Task: estimate the r2SCAN meta-GGA result for K<sub>2</sub>LiVO<sub>4</sub> in C2/m.
Answer: elastic constant (C11) 48.7 GPa, elastic constant (C12) 39.9 GPa, elastic constant (C13) 23.9 GPa, elastic constant (C22) 73.6 GPa, elastic constant (C23) 20.4 GPa and elastic constant (C33) 81.7 GPa

Task: estimate the r2SCAN meta-GGA result for SrCa<sub>6</sub>Ag<sub>2</sub> in C2/m.
Answer: elastic constant (C44) 12.9 GPa, elastic constant (C55) 5.6 GPa, elastic constant (C66) 11.6 GPa, elastic constant (C15) -0.3 GPa, elastic constant (C25) 1.4 GPa and elastic constant (C35) -4.4 GPa